compound	space group	system	functional	result
C16H18	C2/c	-	r²SCAN + SOC	valence-band spin splitting 0.00 meV; spin-splitting parameter α of the valence band 0.00 eV Å; CB spin splitting 0.00 meV; spin-splitting coefficient α_CB 0.00 eV Å
La6Sn2TeSe3	C2/m	119Sn Mössbauer resonance	r²SCAN+rVV10	Sn IS vs. CaSnO3 or SnO2 1.99 mm/s; Sn quadrupole splitting 0.05 mm/s
Mg6Pd5Sb	Immm	-	DFT (r2SCAN)	reflectance at a wavelength of 450 nm 62 %; reflectance at a wavelength of 550 nm 66 %; reflectance at a wavelength of 633 nm 66 %; reflectance at a wavelength of 650 nm 67 %
Sr2ZnHfSe5	Cmc21	-	r²SCAN+rVV10	magnitude of the Hf quadrupole coupling constant 1100 MHz; highest zero-field quadrupole resonance frequency of the Hf nuclei 234 MHz